Simulation summary

additional aluminum atom in the amorphous Zr41Si11N48 matrix, optimized from starting points in the largest free-volume pockets, avg. over sites | r²SCAN (remark: not checked against measurements; a learned potential made the glass; the glass settled further at some sites) | heat of solution relative to bulk Al: -0.07 eV
nitrogen substituting for oxygen in amorphous indium zinc oxide with In:Zn = 5:1, average over sites | HISS (remark: a learned potential made the glass; not checked against measurements, and a related check on crystals missed; the sites that gave a value needn't be typical) | O vacancy filling energy relative to ½N2 (q = +2 empty, q = -1 filled, EF at the CBM, negative if exothermic): 0.93 eV | O vacancy filling energy relative to ½N2 (q = 0 empty, q = -1 filled, EF at the CBM, negative if exothermic): 0.56 eV
SrHfO3 perovskite with 2 Ta on Hf sites and 1 strontium vacancy per 8 f.u., minimum-energy configuration among those sampled, fully optimized, P1 symmetry, a ≤ b ≤ c in pseudocubic notation, monodomain, clamped-cell response at 0 K | DFT-LDA (remark: the same calculation in r2SCAN+rVV10 missed its lab check; the cell is polar, so this may be a frozen ferroelectric's response) | smallest principal value of the zero-frequency dielectric tensor: 30.0 | intermediate principal static relative permittivity: 34.3 | maximum principal static relative permittivity: 37.2
amorphous SiCN:H with a hydrogen content of 39 at.% (simulation cell Si36N22C28H54), reaction Si-N + HCl → Si-Cl + H-N of one molecule with one Si-N bond, at one 1.77 Å bond picked for a low transition state, with the attacked Si bonded to 1 H, 1 N and 2 C, and the leaving N to 1 H and 2 Si at angles of 114° and 121° to the bond, at the transition state | r2SCAN+rVV10 (remark: the glass is a bond-switching model; the highest of 2 saddles; a higher saddle may lie on the way) | net charge on the attacked Si by Bader partitioning: 2.81 e | AIM charge on the departing nitrogen atom: -1.90 e | net atomic charge of the molecule's Cl from Bader analysis: -0.48 e | net atomic charge of the transferred H from Bader analysis: 0.39 e
180° ferroelectric domain wall lying in the (10-10) plane of wurtzite Al0.926Mg0.037Zr0.037N, zigzag-type IDB*, one random solid-solution snapshot, N = 216 sites | r2SCAN on r2SCAN+rVV10 geometries (remark: not checked against measurements) | domain-wall energy: 218 mJ/m² | mean ΔEDW,mig (flat wall, single step): 478 mJ/m²
3C-SiC, Ag-on-Si substitution (Ag_Si), charge q = 0, 2S = 3, n_def = 1×10²⁰ cm⁻³ | r2SCAN + T-matrix and Boltzmann transport (remark: this method missed its lab check; leaves out scattering by the defect's spin or reorientation) | mean defect-induced phonon scattering rate at 2 THz: 1.2 ns⁻¹ | mean defect-induced phonon scattering rate at 3 THz: 27 ns⁻¹ | mean defect-induced phonon scattering rate at 4 THz: 670 ns⁻¹ | mean defect-induced phonon scattering rate at 6 THz: 49 ns⁻¹ | mean defect-induced phonon scattering rate at 8 THz: 69 ns⁻¹ | mean defect-induced phonon scattering rate at 12 THz: 99 ns⁻¹
surface reaction Nb(CH3O)2_ads + H_ads → Nb(CH3O)_ads + CH3OH_ads on Si-terminated NbSi2(10-12) | harmonic transition-state theory on r2SCAN+rVV10//rev-vdW-DF2 (remark: the same calculation in rev-vdW-DF2 missed its lab check on barriers; a lower path, on which other bonds change too, may exist; only an estimate, as no saddle converged) | log10 of the site-normalized forward rate constant in s⁻¹ at unit coverages, 200 °C: -10.5 | log10 of the site-normalized forward rate constant in s⁻¹ at unit coverages, 300 °C: -6.4 | log10 of the site-normalized forward rate constant in s⁻¹ at unit coverages, 400 °C: -3.5 | log10 of the reverse rate constant in s⁻¹ at 300 °C, per site at unit coverages: 2.9
N_W in free-standing monolayer WSi2N4 | HSE (remark: not checked against measurements) | formation energy when neutral (from N2 gas and bcc W): 10.61 eV
gaseous TeO2Cl, name: chlorodioxotellurium | ωB97X-D3(BJ) | Hirshfeld atomic charge of Te: 0.70 e | algebraically smallest Hirshfeld charge of an individual oxygen atom: -0.40 e | most positive O net atomic charge by Hirshfeld partitioning: -0.17 e | Hirshfeld atomic charge of Cl: -0.13 e | Hirshfeld spin population on the Te atom: 0.06 | lowest Hirshfeld atomic spin density among the O atoms: 0.06
a stack of amorphous Ta2O5 between TiN(001) electrodes, interface 1 | r²SCAN (remark: one small model of the interface) | density per area of N–Ta bonds joining the electrode to the oxide: 3.4 per nm² | mean electrode-to-oxide N-Ta bond length: 2.06 Å | density per area of Ti–O bonds joining the electrode to the oxide: 11.2 per nm² | mean electrode-to-oxide Ti-O bond length: 2.15 Å
Mo(110)/a-SiO2/Mo(110) (+1.8 O/nm²), mean line of the regular Si atoms 3 to 5.5 Å from the metal in the amorphous SiO2 in a stack | PBEsol ΔSCF on r2SCAN geometries (remark: one small model of the interface; the stack has a lower, rebuilt form; the oxide's binding energies are probably too high) | Si 2p core-electron binding energy (CEBE) from the Fermi level, with one-line calibration to experiment: 103.43 eV
gaseous RuH(OSi(OH)3)(C6H6) | ωB97X-D3(BJ) | permanent electric dipole moment (μ): 3.69 D
Nb2PdS6 (C2/m), r2SCAN structure, axes b < c < a | PBEsol + Boltzmann transport with a constant mean free path (remark: not checked against measurements; without dispersion, so weakly bound layers or chains may lie too far apart; it has a gap, or nearly one, in some functional, so may be no metal) | three-axis average of the transverse orbital MR at a field-mean free path product of 100 T nm: 1.7 % | three-axis average of the transverse orbital MR at a field-mean free path product of 1000 T nm: 40 % | ordinary (orbital) longitudinal magnetoresistance averaged over three axes at a field–mean-free-path product of 100 T nm: 2.3 % | ordinary (orbital) longitudinal magnetoresistance averaged over three axes at a field–mean-free-path product of 1000 T nm: 40 %
solid Ti2(C4H10Se2)Cl8 (C4H10Se2 has SMILES CC[Se][Se]CC), crystallizing as discrete molecules in P3121, with Z = 3 for the primitive cell | PBE0-D4//rev-vdW-DF2 (remark: the same calculation in rev-vdW-DF2 missed its lab check on differences between like compounds; melting and decomposition are ignored; this method overstates metal-organics' vapor pressures, on average over tenfold) | base-10 logarithm of the vapor pressure in Pa at 25 °C: -5.3 | base-10 logarithm of the vapor pressure in Pa at 175 °C: 1.9 | base-10 logarithm of the vapor pressure in Pa at 225 °C: 3.4 | base-10 logarithm of the vapor pressure in Pa at 275 °C: 4.5 | temperature giving 1 Torr saturation vapor pressure over the solid: 454 K
an adlayer of CH2CHCH2 on Ir(211), 1.09 nm² cell | RPBE//rev-vdW-DF2 (remark: a forced packing, past saturation) | adlayer formation energy per adsorbate at 6.4/nm², with gaseous CH4 and H2 as reference states: 3.90 eV | adlayer formation energy per adsorbate at 7.3/nm², with gaseous CH4 and H2 as reference states: 4.14 eV
gas-phase dissociative electron attachment e⁻ + B(NMe2)2 → B(NMe2) + NMe2⁻ | r2SCAN-D4//ωB97X-D3(BJ) (remark: not checked against measurements) | thermochemical threshold at 0 K: 3.02 eV
the gas-phase ion-pair formation e⁻ + TaO2(OH) → TaO2⁺ + OH⁻ + e⁻ | B2GP-PLYP-D3(BJ)//ωB97X-D3(BJ) (remark: not checked against measurements) | thermochemical threshold at 0 K: 11.73 eV
α-SnO (P4/nmm, #129), Al-on-Sn substitution (Al_Sn) | DD-RSH-CAM (remark: this method missed its lab check) | highest thermodynamically stable charge state: 1 e | lowest stable charge state: 0.00 e
V_O with 2 added F near the a-Al2O3/a-In3GaZn2O8 interface, z = 0.4 Å into amorphous In3GaZn2O8, with z = 0 at interface 1 | HISS (remark: one site in one model; a lower structure may be missing; not checked against measurements) | E_reaction (passivation, F2 reservoir) at EF = E_midgap of amorphous In3GaZn2O8, negative for exothermic: -4.95 eV | passivation energy from 2 HF with H2 as by-product, negative when exothermic, Fermi level mid-gap in amorphous In3GaZn2O8: 1.13 eV
an extra Li atom in amorphous Al2O3, charge +1, mean over cells' lowest sites | r²SCAN (remark: a learned potential made the glass) | Bader effective charge of Li, positive for electron loss: 0.90 e | M_tot: 0 μB
orthorhombic Au2Ga (Cmc2_1, #36), r²SCAN geometry, a < c < b setting | r²SCAN | G/A (ballistic) across (111): 0.311 ×10¹⁵ S/m²
clean (110) surface of tungsten, C atom (bonded to H and 2 N, and to W of the surface) of intact adsorbed imidazole, adsorbate coverage of 0.88 per nm² | r2SCAN+rVV10 | C–H bond length: 1.10 Å | minimum bond distance r_min(C–N): 1.46 Å | largest bonded C–N distance: 1.51 Å | interatomic distance of the C-W bond (adsorbate to substrate): 2.21 Å | height along the surface normal, measured from the adsorbate-free slab's topmost heavy atom: 2.0 Å
the reaction O2* → 2 O* on Al-terminated RuAl(100) precovered with 16.7 O per nm², 1.07 nm² cell | rev-vdW-DF2 (remark: this method missed its lab check on clean surfaces' barriers; the layer has a lower arrangement that the search missed; the barrier may be too high, as the path starts above the reactants' lowest state; the surface itself rearranges; counts from the reactant's rearranged layer; the top may be too high, as its layer is in a higher form than the reactant's; any barrier to entering the layer is left out; no saddle was found on the path) | peak energy of the proposed reaction pathway with respect to the gaseous reactant: -2.35 eV
amorphous In-Ga-Zn oxide (In:Ga:Zn = 5:1:3), Ga atom (neighbours O at 1.82, 1.83 and 1.88 Å; nearest metal Ga at 3.04 Å; 1.84 Å from the defect) with the most spin in its sphere at an O vacancy (charge +1; the missing O was bonded to 1 Ga and 2 Zn; nearest metals Ga at 1.8 Å, Zn at 2.0 Å, Zn at 2.2 Å, In at 2.9 Å and Ga at 3.4 Å) | LAK on r2SCAN geometries (remark: not checked against measurements; a learned potential made the glass; the isotropic part lacks core polarization; this form is never the stable one in HSE06) | Ga-69 isotropic HFCC: 918 MHz | smallest-magnitude principal value of the ⁶⁹Ga hyperfine tensor: 863 MHz | intermediate-magnitude ⁶⁹Ga A-tensor principal component: 865 MHz | ⁶⁹Ga hyperfine tensor eigenvalue of greatest magnitude: 1025 MHz
alpha-Al2O3, Si-on-Al substitution (Si_Al), [defect] = 1×10²⁰ cm⁻³, q = -1, ignoring scattering from mobile carriers | HSE06 (partly with r2SCAN force constants) + T-matrix and Boltzmann transport (remark: the same calculation in r2SCAN missed its lab check on dopants that give free carriers; the defect's scattering is probably a little low) | mean inverse phonon lifetime at 2 THz from defect-induced force-constant changes alone: 1.5 ns⁻¹ | mean inverse phonon lifetime at 3 THz from defect-induced force-constant changes alone: 9.7 ns⁻¹ | mean inverse phonon lifetime at 4 THz from defect-induced force-constant changes alone: 52 ns⁻¹ | mean inverse phonon lifetime at 6 THz from defect-induced force-constant changes alone: 240 ns⁻¹ | mean inverse phonon lifetime at 8 THz from defect-induced force-constant changes alone: 190 ns⁻¹ | mean inverse phonon lifetime at 12 THz from defect-induced force-constant changes alone: 190 ns⁻¹
formation of SiH3* and HCl* from SiH4* and Cl* on the silicon-terminated TiSi(210) surface (indexed with b < c < a) | r2SCAN+rVV10//rev-vdW-DF2 (remark: the same calculation in rev-vdW-DF2 missed its lab check; only an estimate, as no saddle converged) | barrier height from the separately adsorbed reactants: 1.40 eV
gaseous YCp, name: (cyclopentadienyl)yttrium | ωB97M-V//ωB97X-D3(BJ) | Y 4d character of the added electron's orbital in the geometry-optimised anion: 68 % | C 2p character of the added electron's orbital in the geometry-optimised anion: 14 % | portion of the geometry-optimised anion's extra-electron orbital falling outside the shells occupied in the free atoms: 18 % | rms radius of the added electron's orbital at the anion equilibrium geometry: 1.9 Å
intermediate in the gas-phase ligand-exchange reaction WO2Cl2 + BH3 → WH(O)2Cl + BH2Cl, singlet, whose only reacting bonds are the old W-Cl and the new W-H, off the path | ωB97M-V//ωB97X-D3(BJ) (remark: not checked against measurements) | H − H(separated reactants) at 298 K: -99.4 kJ/mol
gas-phase ligand exchange Ru(C2H5)Cp(CO)2 + AlH3 → RuHCp(CO)2 + AlH2(C2H5) | transition-state theory with Eckart tunneling on PW6B95-D3(BJ)//ωB97X-D3(BJ) (remark: not checked against measurements) | log10(k∞/cm³ molecule⁻¹ s⁻¹) at 100 °C: -26.2 | log10(k∞/cm³ molecule⁻¹ s⁻¹) at 200 °C: -23.6 | log10(k∞/cm³ molecule⁻¹ s⁻¹) at 300 °C: -21.8 | log10(k∞/cm³ molecule⁻¹ s⁻¹) at 400 °C: -20.6
an N dangling bond (backed by two Si) with added H near the interface of Si2N2O on Si(001), 0.4 Å into the amorphous Si2N2O from interface 1 | HISS (remark: one site in one model; a lower structure may be missing; not checked against measurements) | E(products) − E(reactants) for passivation by atom exchange with molecular H2, with εF at silicon midgap: -0.81 eV
alpha-quartz SiO2 (P3_221, #154), vacancy-Hf pair (Vac_O–Hf_Si), charge -1, spin 1/2, about C1 symmetry, nucleus: O with 2 Si at 1.60 to 1.62 Å, 3.58 Å from the atom with the most spin | DD-PBE0 on HSE06 geometries (remark: a lower, rearranged state exists) | isotropic hyperfine interaction with the oxygen-17 nucleus: -10.9 MHz | uniaxial hyperfine constant b of the oxygen-17 nucleus (A∥ = a + 2b): -1.05 MHz | ¹⁷O CQ: -5.55 MHz | integrated spin magnetization in the atom's Voronoi volume: 0.031 electrons
the gas-phase oxidative addition Ir(acac)(CO)2 + CH3CH2I → Ir(C2H5)(acac)I(CO)2, acac: acetylacetonate | transition-state theory with Eckart tunneling on r2SCAN-D4//ωB97X-D3(BJ) (remark: the same calculation in ωB97M-V missed its lab check on rates; may be far slower at low pressure; backside and radical paths weren't searched) | log10(k∞/cm³ molecule⁻¹ s⁻¹) at 100 °C: -36.2 | log10(k∞/cm³ molecule⁻¹ s⁻¹) at 200 °C: -31.7 | log10(k∞/cm³ molecule⁻¹ s⁻¹) at 300 °C: -28.8 | log10(k∞/cm³ molecule⁻¹ s⁻¹) at 400 °C: -26.7